Calculated properties

At the level of a mean-field microkinetic model on r²SCAN+rVV10//rev-vdW-DF2 (worse than guessing on published processes), Ir growth on Ir(100) by thermal ALD, half-cycle A: Ir(CH2CHCH2)3, half-cycle B: HCOOH (doses: 10 Pa for 2 s then 100 Pa for 10 s, with 5 s purges) (remark: this model missed its lab check; the model has no sink for the precursor's carbon, so any that stays limits growth; no growth of Ir, with solid C favoured; that may be false, as this functional puts deposition too far uphill) shows a net growth per cycle of iridium at a deposition temperature of 100 °C of 0.00 atoms/nm² and a net growth per cycle of iridium at a deposition temperature of 200 °C of 0.00 atoms/nm².